With ωB97M-V/SMD//B3LYP-D4, we obtain for the aqueous cleavage of the Si-N bond of the silicon oxynitride cluster model Si(OSiH3)2(NH2)-NHSiH3 by F⁻ with NH4⁺ (extra explicit H2O: 3, etchant: 1 mol/L, preassociated, mechanism: associative) (remark: this method missed its lab check) an electronic energy of INT3 (adduct) relative to the separated reactants of -55.9 kJ/mol, an electronic energy of the 4th TS (H is transferred) minus the sum of the electronic energies of the isolated reactants of -46.2 kJ/mol, an E(adduct INT4) − E(separated reactants) of -67.3 kJ/mol, a hydrogen-transfer TS5 electronic energy relative to separated reactants of -53.4 kJ/mol, a relative electronic energy of adduct IM5 (separated reactants as zero) of -95.6 kJ/mol and a sixth-TS electronic energy referenced to the separated reactants, Si-N breaks of -71.3 kJ/mol. Calculations on Si–Si bond scission by HF2⁻ in water for the silicon model cluster SiF3–Si(OH)3 (3 extra explicit H2O, [etchant] = 1 M, associative pathway) with ωB97M-V/SMD//B3LYP-D4 (remark: this method missed its lab check) yield a relative electronic energy of the third intermediate, post-cleavage with a new group bonded to the central atom, referenced to the infinitely separated reactants of -61.6 kJ/mol, an electronic energy of the fourth TS, with 2 H atoms transferred, relative to separated reactants of -36.8 kJ/mol and a relative electronic energy of the product complex (separated reactants set to zero) of -276.7 kJ/mol. With ωB97M-V/SMD//B3LYP-D4, we obtain for the aqueous-phase oxidation of Ge(OH)3-SiH3 at its Ge-Si bond by a peracetic acid/HF mixture (SiGe cluster model) (stepwise oxidation by 1 molar preassociated etchant with 3 added explicit waters) (remark: this method missed its lab check) an electronic energy of the third intermediate relative to the separated reactants (with the bond whole) of -30.6 kJ/mol, an electronic energy ΔE of transition state 4 (Ge–Si bond rupture) referenced to the free reactants of -25.3 kJ/mol, an electronic energy of the fourth intermediate relative to the separated reactants (with the bond broken and nothing in its place) of -100.4 kJ/mol, an electronic energy of the fifth intermediate relative to the separated reactants (with the bond broken and nothing in its place) of -90.2 kJ/mol, an electronic energy of the sixth transition state relative to the separated reactants (H transfer) of -87.1 kJ/mol and an electronic energy of the sixth intermediate relative to the separated reactants (with the bond broken and nothing in its place) of -92.8 kJ/mol.